According to r²SCAN, a dilute Cu solute in TiTc2 in I4/mmm has an enthalpy of dissolution per Cu atom of 0.28 eV, a copper solution energy E_sol at saturation of 0.28 eV, a Cu solute misfit volume ΔV of -3.7 Å^3 and a solution enthalpy difference (at saturation minus from the element) of 0.00 eV.
According to r2SCAN+rVV10, the (10-11) surface of Ba6WO6F6 in R-3 has a surface energy per unit area of 0.7 J/m².
According to r2SCAN+rVV10, K8Sr8PbSn7HCl38F in P1 has a net magnetic moment μ of 0.0 Bohr magnetons per atom.
According to r²SCAN, a (10-11)-oriented surface of rhombohedral rhenium diboride in R-3m has a work function φ of 5.2 eV.
At the r²SCAN level, monoclinic Hg13Se2 in C2/m shows a D_calc of 11.32 g/cm³, an energy above the convex hull of competing phases of 68 meV atom⁻¹, an E_coh of 0.74 eV per atom and a D(E_F) of 0.28 per eV per atom.
At the r²SCAN level, triclinic Hf4TeO10 in P-1 shows a net magnetic moment μ of 0.0 Bohr magnetons per atom.
At the r²SCAN level, trigonal Li2VS2 in P-3m1 shows an E_f of -1.4 eV per atom.
According to r2SCAN+rVV10, LiGaO2 in Pna21 has an E_f of -2.2 eV per atom.
At the r²SCAN level, triclinic GdCd11AsO8S3 in P1 shows a bulk elastic modulus of 66 GPa.
According to r2SCAN+rVV10, a (010)-oriented surface of orthorhombic CuBe2GaTe4 in Pmn21 has a surface energy per unit area of 0.5 J/m².
According to r²SCAN, MgAl2GeP4 in Pmn21 has an E_f of -0.6 eV per atom.
According to r²SCAN, monoclinic LiMg2Al2PTe4 in P21/c has a bulk elastic modulus of 31 GPa.